PdNbGe in Pnma, orthorhombic
functional: r²SCAN+rVV10
net magnetic moment μ: 0.00 μ_B/atom

BeCd₂O₃ in Cmc2₁, orthorhombic
functional: HSE06 with spin-orbit coupling where it matters, over all directions
electron band mass: 0.30 m₀

AlAg₂Ca₆ (101) in Immm, orthorhombic
functional: r²SCAN
remark: perhaps lowered by a distortion
surface energy per unit area: 0.64 J m⁻²

GaZn₃AgS₅ in P1, triclinic, arsenic atom occupying a sulfur lattice site
functional: r²SCAN, against HSE06's band edges
acceptor ionisation energy (EA − EV): 0.87 eV
depth of the defect's deepest level from the nearer band edge: 0.87 eV

CdHgTe₂ in P4̄m2, tetragonal, temperature: 300
functional: r²SCAN+rVV10
r2SCAN-BTE phonon thermal conductivity at room temperature, maximised over all directions: 0.92 W/(m·K)
average lattice thermal conductivity κL at room temperature without isotope scattering (Boltzmann transport equation, r2SCAN): 0.88 W/(m·K)
four-phonon scattering fraction for heat-carrying modes at room temperature from the Boltzmann transport equation with r2SCAN: 44.3 %
phonon mean free path at 50% cumulative lattice thermal conductivity at room temperature (BTE, r2SCAN): 10.1 nm
lattice contribution to the thermal conductivity along a at room temperature (Boltzmann transport, r2SCAN functional): 0.92 W/(m·K)
κ_lat,b (300 K, BTE, r2SCAN): 0.92 W/(m·K)

GaVO₄ (gallium vanadate) in Cmcm, orthorhombic, (112) surface plane
functional: r²SCAN+U+rVV10
surface energy per unit area: 0.77 J m⁻²

Hg₂Ti₅C₃ in R3̄m, rhombohedral
functional: PBEsol
volume: 13.5 Å³/atom

CoAg₁₈N₆Se₅O₁₈ in P3, trigonal
functional: r²SCAN
B0: 60 GPa

TiNb3O6 in R-3, neutral O vacancy
functional: r²SCAN
change in net spin moment caused by a single vacancy: 0.00 μ_B

WV₄Ti in F4̄3m, cubic
functional: r²SCAN
density: 8.44 g/cc
energy relative to competing phases: 15 meV/atom
E_coh: 5.24 eV atom⁻¹
DOS at the Fermi level: 1.68 per eV per atom

In₃Ni₂Sc₃ (202̄1) in P6̄2m, hexagonal, spin-unpolarized
functional: r²SCAN
surface energy per unit area: 1.30 J m⁻²

Mg16GeC7 in Fm-3m
functional: r²SCANh
net magnetic moment μ: 0.00 μ_B/atom